DFT results

TaCr in Pm-3m was studied in vdW-DF3-opt2 (remark: without LO-TO splitting), where its top zone-centre optical mode equals 257 cm-1.
Hf4PtZn in Cmmm was studied in r²SCAN (remark: without LO-TO splitting), where its top zone-centre optical mode equals 178 cm-1.
Within GGA-PBEsol, MoSi2-type AlAu2 (remark: without LO-TO splitting) is found to have a top zone-centre optical mode of 200 cm-1.
Within HSE, Rb2SnF2Cl4 in C2/m (on the lattice of Rb2GeF2Cl4) (remark: without LO-TO splitting) is found to have a top zone-centre optical mode of 540 cm-1.
Within GGA-PBEsol, In2Ga4P3Sb3 in P3m1 (remark: without LO-TO splitting) is found to have a top zone-centre optical mode of 348 cm-1.
Within r²SCAN, CaYCuAl in F-43m (keeping the CaYCuGa lattice) (remark: without LO-TO splitting) is found to have a top zone-centre optical mode of 260 cm-1.
HfMo2CN2 in I4mm was studied in MACE-MPA-0 (machine-learned potential) (remark: without LO-TO splitting), where its top zone-centre optical mode equals 572 cm-1.
AgMnO2 in C2/m (-2% isotropic strain within the (100) plane) was studied in GGA-PBEsol (remark: not the ground state; without LO-TO splitting), where its top zone-centre optical mode equals 607 cm-1.